First-principles data

| formula | space group | case | method | remark | result |
|---|---|---|---|---|---|
| a shorted capacitor of tetragonal (P4mm) PbTiO3 (001) between RuO2-ended SrRuO3(001) electrodes | - | 13 cation planes thick, ending in PbO, cubic perovskite SrRuO3 strained to fit the film, abrupt single-domain model, planes counted from the interface that the polarization points away from | r2SCAN+rVV10 | not checked against measurements | out-of-plane polar offset Δz(cation–anion) at cation plane 1 0.26 Å; out-of-plane polar offset Δz(cation–anion) at cation plane 2 0.19 Å; out-of-plane polar offset Δz(cation–anion) at cation plane 3 0.26 Å; out-of-plane polar offset Δz(cation–anion) at cation plane 4 0.21 Å; out-of-plane polar offset Δz(cation–anion) at cation plane 5 0.26 Å; out-of-plane polar offset Δz(cation–anion) at cation plane 6 0.21 Å |
| non-polar orthorhombic (Pbcn) HfO2 with Ce on 12.5% of the cation sites, with the dopants filling adjacent cation planes in turn, normal to the polar phase's c axis | - | stress-free, Hf28Ce4O64 cell | r2SCAN+rVV10 | - | cell volume normalized per cation site 36.98 Å³ |
| polar orthorhombic (Pca21) Hf0.5Zr0.5O2 with N on 3.12% of the anion sites and compensating vacancies on 1.56% of the O sites | - | stress-free, one quasi-random Hf16Zr16O61N2 cell, uniform polarization reversal with the polar and spacer layers swapping roles | r2SCAN+rVV10 | - | V/N_cation at the transition state 33.70 Å³; calculated bandgap energy (at the transition state) 3.52 eV |
| the reaction Ir(CH2CHCH2)* → Ir(CH2CCH2)* + H* on Si-terminated IrSi(011) (axes b < a < c) | - | - | rev-vdW-DF2 | this method puts whole depositions too far uphill | ΔE_rxn (species adsorbed separately) 0.71 eV |
| otherwise hydrogen-covered silicon (001)-(2×1) surface with SB steps in the rebonded configuration | - | reaction Si2H6(g) → Si2H5* + H* (dissociative adsorption) at two neighbouring rebonded atoms at a step's foot (bare Ge and bare Ge), 4.73 nm² cell | r2SCAN+rVV10 | - | new Si-Ge bond length in the product 2.38 Å; new H-Ge bond length in the product 1.54 Å |
| amorphous SiO2 with 4.1 OH/nm² | - | reaction O-H* + Ru(chd)(CO)3 → O-Ru(CO)3(chd·H)* (Ru(chd)(CO)3 = tricarbonyl(1,3-cyclohexadiene)ruthenium) at a full inhibitor layer of trimethoxy(propyl)silane (bound by Si(nPr)(OMe)3 + H* → SiC5H13O2* + CH4O; 2.8 per nm²), less one molecule per cell,, 1.45 nm² cell, gas at 10 Pa | transition-state theory on r2SCAN+rVV10 | not checked against measurements; one patch of a glass that a learned potential made; the slab has a lower form; with estimated vibrations | log₁₀ of the Arrhenius prefactor for the surface reaction starting from the adsorbed state, in s⁻¹, at 250 °C 12.5; log10(k/s⁻¹) from the adsorbed state at 250 °C -1.9 |
| cubic MgO | Fm-3m, no. 225 | potassium dopant on a magnesium site, charge -1, no free-carrier scattering, 1e20 defects/cm³ | r2SCAN + T-matrix and Boltzmann transport | this method missed its lab check on dopants that give free carriers | LTC at 300 K with the defect modelled solely by its mass difference ΔM 50.6 W m⁻¹ K⁻¹ |
| aqueous cleavage of the Ti-N bond of Ti(OOH)(OH)2-NHTi(OH)3 (a cluster model of titanium nitride in peroxide) by HCl | - | 3 further explicit waters, etchant at 1 mol/L, its parts already together, a path on which the metal first binds the new group | ωB97M-V/C-PCM//B3LYP-D4 | this method missed its lab check; includes the metal's uptake of water; the metal may hold too few waters; forms with a further bridge, which can be much lower, were left out | Gibbs free energy of the reactant complex relative to the separated reactants at 25 °C -19.9 kJ/mol; Gibbs free energy change at 25 °C from the separated reactants to transition state 1 (Ti-Cl bond-forming step) 9.8 kJ/mol; ΔG of the intermediate vs. separated reactants (bond intact, new ligand other than H2O on the metal, 25 °C) -42.7 kJ/mol; ΔG of TS2 vs. separated reactants (Ti–N cleavage, 25 °C) 0.6 kJ/mol; product-complex free energy at 25 °C, referenced to the free reactants -63.3 kJ/mol |
| a-In–Ga–Zn–O with cation ratio In:Ga:Zn = 3:1:1 | - | O atom (bonded to 1 In and 3 Zn at 1.92 to 2.14 Å), defect-free, quenched sample 1 | HSE06 on r2SCAN geometries | such values missed their lab check; a learned potential made the glass | ¹⁷O C_Q 0.97 MHz |
| gas-phase dissociative ionization e⁻ + RuCpEt(CO)2 → RuCp(CO)2 + C2H5⁺ + 2 e⁻ | - | - | r2SCAN-D4//ωB97X-D3(BJ) | not checked against measurements | thermodynamic threshold (T = 0 K) 10.33 eV |
| rock-salt ZrN | Fm-3m | interstitial F, in the lowest form on its migration path | RPBE | not checked against measurements | relaxation volume 12.2 Å³ |
| reactant complex of the gas-phase reaction Al(CH3CH(CH3)O)(CH3)2 + Si(OH)(OSiH3)3 → Al(OSi(OSiH3)3)(CH3)2 + CH3CH(CH3)OH | - | singlet; second reactant: a molecular model of a lone silanol; surface modeled: silica | ωB97X-D3(BJ) | - | entropy difference ΔS vs. free reactants (298 K, 1 bar) -253.1 J/(mol K); bond length d_Al–O of the additional bond between the two reacting species 1.96 Å; Al-O MBO (additional reactant–reactant bond) 0.46; sum of Hirshfeld atomic charges Σq over the fragment from reactant 1 -0.14 e |
| pristine iridium (111) substrate | - | reacted SiH3(NiPr2) (split into C6H14NSi (on Ir) and 3 × H (on Ir)), coverage 0.98 per nm² | r2SCAN on r2SCAN+rVV10 geometries | other products may be lower | work function (WF) of the surface with the adsorbed species 4.27 eV |
| dissociative attachment process e + GaCl2(AsH3) → Cl + GaCl(AsH3)⁻ in the gas phase | - | - | CCSD(T)//ωB97X-D3(BJ) | not checked against measurements | thermodynamic threshold (T = 0 K) 1.95 eV |
| a-Ga-Zn-O (cation ratio Ga:Zn = 2:1) | - | Ga atom (neighbours O at 1.82, 1.88 and 1.94 Å; H at 1.58 Å; nearest metal Zn at 2.88 Å; 1.58 Å from the defect) at interstitial H (charge -1; as H on metal; nearest metals Ga at 1.6 Å, Ga at 1.9 Å, Ga at 2.6 Å, Zn at 2.7 Å and Zn at 3.2 Å) | LAK on r2SCAN geometries | such values missed their lab check; a learned potential made the glass; usually not the lowest form at this charge; the sign means little, as η is near 1 | ⁷¹Ga C_Q 27.0 MHz; quadrupole asymmetry parameter η 0.93 |
| AlF2I(ads) → AlF2(ads) + I(ads) on IrAl(110) with mixed Al/Ir termination | - | - | r2SCAN+rVV10//rev-vdW-DF2 | the same calculation in rev-vdW-DF2 missed its lab check; a pose with a barely broken bond is lower; DFT didn't follow the whole path | activation energy (Ea) relative to the adsorbed reactant state 0.01 eV |
| hydroxylated monoclinic HfO2(-111), with 2.3 terminal OH and 2.3 bridging OH per nm², after adsorbing 1.5 HF per nm² | - | 1.31 nm² cell | r2SCAN+rVV10 | from a provisional projection | average F–Hf ICOHP of added F bonded to 1 Hf -5.48 eV; ICOBI bond index of the F–Hf bonds, averaged over added F with Hf coordination number 1 0.61 |
| gas-phase reaction Ga(NiPr2)3 → Ga(NHiPr)(NiPr2)2 + propene | - | - | transition-state theory on ωB97M(2)//PBE0-D3(BJ) | not checked against measurements | log10 of the HPL rate constant k∞ in s⁻¹ at 200 °C -16.9; log10 of the HPL rate constant k∞ in s⁻¹ at 300 °C -11.6; log10 of the HPL rate constant k∞ in s⁻¹ at 400 °C -7.9 |
| otherwise hydrogen-terminated Si(001)-2×1 surface | - | reaction AlCl3(g) → AlCl2* + Cl* (dissociative adsorption) at the two atoms of one dimer (bare Si and bare Si), 2.36 nm² cell | rev-vdW-DF2//r2SCAN+rVV10 | r2SCAN+rVV10 missed its lab check on barriers; the saddle may be that of another motion | transition-state energy above the adsorbed reactants 0.16 eV; ETS relative to the separated reactants -2.02 eV; reverse barrier 0.02 eV |
| a-InGaZnO4 model prepared by cooling at 3 K/ps | - | Ga atom (bonded to 4 O and 1 H; to 4 O without the defect; 1.99 Å from the defect) at an O vacancy holding one H (charge -1; as H on metal; the missing O was bonded to 1 Ga and 3 Zn; nearest metals Zn at 2.0 Å, Ga at 2.0 Å, In at 2.1 Å, Zn at 2.8 Å and Ga at 2.9 Å) | HSE06 on r2SCAN geometries | such values missed their lab check; a learned potential made the glass; metals trap two of the electrons, and in HSE06 such forms are almost never as stable as charge +1 | ⁷¹Ga C_Q 25.5 MHz |
| gaseous WF5(NCO)⁺ | - | doublet, cation of: pentafluoro(isocyanato)tungsten | ωB97X-D3(BJ) | - | zero-point vibrational energy (ZPVE) 0.670 eV |
| aqueous conversion of [Fe(NH3)3(H2O)3]²⁺ (octahedral, quintet) to [Fe(NH3)3(H2O)2]²⁺ (trigonal bipyramidal, quintet) | - | balanced by liquid water | PBE0-D3(BJ)/SMD//B3LYP-D4 with no outer waters | not checked against measurements | Gibbs energy change under standard-state conditions at 25 °C 5.0 kJ/mol |
| ionizing collision of an electron with a free SiH molecule yielding Si + H⁺ + 2e | - | - | CCSD(T)//ωB97X-D3(BJ) | not checked against measurements | thermodynamic threshold (T = 0 K) 16.65 eV |
| AlAs | F-43m | Te on As's site at the intrinsic stacking fault on (111), charge +1 | HSE06 on r2SCAN geometries | not checked against measurements | dopant segregation energy at the site closest to the fault plane, taken from the side of the polar fault with the lower dopant energy, negative values meaning segregation is favored 0.019 eV; minimum segregation energy over sites near the planar fault, for the side of the polar fault on which the defect has the lower energy, negative if bound to the fault -0.005 eV |
| GaN:Cd (P63mc, [Cd] = 2.7×10²¹ cm⁻³, 6.25% of Ga sites) | - | periodic array of neutral dopants, at the undoped r2SCAN lattice, no spin-orbit coupling | TASK on r2SCAN geometries | not checked against measurements; its carriers are neither clearly free nor bound; the valence band edge is ill-defined | calculated average minority-spin in-gap impurity band energy relative to the VBM 0.37 eV; calculated offset from the valence band maximum to the lower edge of the minority-spin in-gap dopant band -0.05 eV; calculated energy above Ev of the top of the minority-spin impurity band in the band gap 0.66 eV; band filling of the minority-spin impurity states in the gap 19 %; weight of the minority-spin in-gap impurity states on the Cd site 16 %; weight of the minority-spin in-gap impurity band on the neighbors of Cd 63 % |
| monoclinic YAl3N4 | Cm, no. 8 | hafnium dopant on an aluminum site, an ordered alloy, on the 2a site with 4 N neighbours at a mean 1.95 Å | r²SCAN | this charge state isn't settled | nearest-neighbor Hf-N distance (charge state 0) 2.05 Å; off-center distance of the Hf dopant, charge state 0 0.17 Å |
| cyclo[C(CHCH3)CHCHCHCH] adsorbed on Rh(211) | - | - | detailed balance with unit sticking on r2SCAN+rVV10//rev-vdW-DF2 | the same calculation in rev-vdW-DF2 missed its lab check on binding energies; the slab's lower magnetic state isn't used | log10(kd/s⁻¹) for desorption at 200 °C -25.3; log10(kd/s⁻¹) for desorption at 300 °C -17.6; log10(kd/s⁻¹) for desorption at 400 °C -12.2 |
| a shorted capacitor of polar (Pca21) Hf0.5Zr0.5O2 (111) between Ru(0001) electrodes | - | 6 cation planes thick, ordered alloy, hcp Ru strained to fit the film, abrupt single-domain model, polarization counted from cubic fluorite, with Y in place of all the outermost cations and 1/2 O removed for each outermost cation at its top interface, polarized away from the top interface | PBEsol on r2SCAN+rVV10 geometries | not checked against measurements | out-of-plane electric field in the film (negative when opposite to the polarization) -3.5 MV/cm |
| GaN(0001) (0.75 ML OH and 0.25 ML H2O filling the Ga top sites) + 1.9 HCl adsorbed per nm² | - | 1.05 nm² cell | r2SCAN+rVV10 | a rebuilt layer, which a real surface needn't reach; from a provisional projection; the polar slab has an unscreened field; the starting surface has a lower form | average H–N ICOHP of added H bonded to 1 N -9.53 eV; ICOBI bond index of the H–N bonds, averaged over added H with N coordination number 1 0.85 |
| polar orthorhombic (Pca21) HfO2 with N on 3.12% of the anion sites and compensating vacancies on 1.56% of the O sites | - | stress-free, Hf32O61N2 cell, uniform polarization reversal with the polar and spacer layers swapping roles | GGA-PBEsol | not checked against measurements | energy of the switched state referenced to the as-built state, dopants staying on the same sites 33.1 meV per formula unit; spontaneous polarization Ps (half the switched charge along c) 52.3 μC cm⁻² |
| V_O near the m-HfO2(001)/a-SiO2 interface | - | 1.5 Å into the monoclinic HfO2 from interface 1, at a site bonded to 3 Hf | HSE06 | one site in one model; this method missed its lab check | +2/+1 transition energy with respect to the valence-band top of monoclinic HfO2 3.39 eV; ε(+2/+1) below the conduction band minimum of monoclinic HfO2 2.29 eV; thermodynamic transition level ε(+2/+1) relative to the valence band maximum of amorphous SiO2 3.94 eV; trap level (+2/+1) below EC of a-SiO2 3.54 eV; +1/0 transition energy with respect to the valence-band top of monoclinic HfO2 3.98 eV; ε(+1/0) below the conduction band minimum of monoclinic HfO2 1.70 eV |
| diamond-cubic Ge | Fd-3m, no. 227 | substitutional zinc, charge -2, no free-carrier scattering, 1e20 defects/cm³ | PBEsol (partly with r2SCAN force constants) + T-matrix and Boltzmann transport | the same calculation in r2SCAN missed its lab check on dopants that give free carriers; the host's gap nearly or wholly closes in this functional; sensitive to a small gap between the defect's levels | mean rate of pure mass-difference scattering of phonons by defects at 0.5 THz 0.00014 ns⁻¹; mean rate of pure mass-difference scattering of phonons by defects at 1 THz 0.0026 ns⁻¹; mean rate of pure mass-difference scattering of phonons by defects at 1.5 THz 0.023 ns⁻¹; mean rate of pure mass-difference scattering of phonons by defects at 2 THz 0.19 ns⁻¹; mean rate of pure mass-difference scattering of phonons by defects at 3 THz 0.39 ns⁻¹; mean rate of pure mass-difference scattering of phonons by defects at 4 THz 0.090 ns⁻¹ |